Computed values

Formula  Space group  System  experiment  Functional  Remark  Result
Cs2Rb2HgSb2  R-3m, #166  (0001) biaxial strain, ε = +1%  -  PBEsol  -  average electron effective mass 0.27 m₀
ScCr4C4  I4/m, #87  +0.5% uniaxial deformation along [110]  -  PBEsol  -  average volume per atom 9.9 Å^3/atom
tetragonal molybdenum monoboride  -  at p = 6 GPa  MoB (tetragonal, I41/amd) at ambient pressure: a = 3.11, c = 16.95 Å, density 8.77 g/cm³ (X-ray density)  r2SCAN  -  cell parameter a 3.097 Å; c 16.87 Å; crystal density 8.768 g/cm3; average distance from each atom to its closest neighbor 2.078 Å; smallest first-neighbour distance of molybdenum 2.300 Å; longest Mo bond length in the first coordination shell 2.491 Å
CrFe5Pd2  I4/mmm, #139  in the unit cell of CrFe5Cu2  -  v2-sregTM  doubtful  DOS within ~0.2 eV of E_F 0.718 states/eV per atom; spin polarization near the Fermi level -10.14 %; largest local spin magnetic moment μ_spin 1.979 Bohr magnetons
Sc5Ge3  P63/mcm  +2.4% uniaxial strain along [1-100], other dimensions held  -  r2SCAN  -  average distance from each atom to its closest neighbor 2.771 Å; smallest first-neighbour distance of germanium 2.732 Å; longest Ge bond length in the first coordination shell 3.435 Å
perovskite cadmium titanium oxide  Pnma, #62  +0.8% uniaxial deformation along [001]  -  M08-SO  -  onset energy of strong light absorption (abs. coeff. 10/μm) 7.230 eV; power reflection coefficient at 589 nm 11.89 %; real refractive index (589 nm) 2.053; optical extinction coefficient at a wavelength of 589 nm 0.000; real refractive index (193 nm) 2.546; optical extinction coefficient at a wavelength of 193 nm 0.000
XeF2  I4/mmm  -  -  r2SCAN+D4  -  average volume per atom 21.0 Å^3/atom
TiNb2Si2C5  P3m1, #156  -  -  MS2  -  DOS within ~0.2 eV of E_F 0.377 states/eV per atom
CrMn2Cl6  C2/m, #12  -  -  OFR2  -  net magnetization 1.56 Bohr magnetons per atom
PbSnCdSe3  I4mm  on the lattice of PbSnZnSe3  -  HSEsol  -  calculated E_gap 0.00 eV
LiYTi2O6  R3, #146  +0.5% uniaxial deformation along [11-20]  -  HSE06  -  calculated min. direct gap 4.866 eV; strain-induced change in total energy 0.084 meV per atom; uniaxial stress σ (positive in tension) 0.823 GPa
ZnHg4Se2Te3  I-4m2, #119  -  -  SG4  -  softest optical mode frequency at q = 0 (negative if unstable) 14.95 cm^-1